First-principles data

TlGe$_3$TeI$_5$ [P3m1] by HSE06 with spin-orbit coupling → HSE06 Rashba coefficient α$_R$ at the CBM 0.22 eV Å, HSE06 single-axis weight of the spin polarisation at the bottom of the conduction band 50 %, HSE06 overall share of conduction-band-edge spins along a single axis 50 %, valley splitting energy at the top of the valence band with the HSE06 hybrid functional 0.000 meV, difference between the minimum direct gap and the fundamental gap (HSE06+SOC) 0.07 eV
TlGeI$_2$Cl [Pc] by HSE06 with spin-orbit coupling → HSE06 Rashba coefficient α$_R$ at the CBM 1.28 eV Å, HSE06 single-axis weight of the spin polarisation at the bottom of the conduction band 99 %, HSE06 overall share of conduction-band-edge spins along a single axis 97 %, valley splitting energy at the top of the valence band with the HSE06 hybrid functional 0.000 meV, difference between the minimum direct gap and the fundamental gap (HSE06+SOC) 0.01 eV
Hg$_3$Ga$_2$Te$_5$Br$_2$ [Amm2] by HSE06 with spin-orbit coupling → HSE06 Rashba coefficient α$_R$ at the CBM 1.07 eV Å, HSE06 single-axis weight of the spin polarisation at the bottom of the conduction band 94 %, HSE06 overall share of conduction-band-edge spins along a single axis 94 %, valley splitting energy at the top of the valence band with the HSE06 hybrid functional 0.000 meV, difference between the minimum direct gap and the fundamental gap (HSE06+SOC) 0.00 eV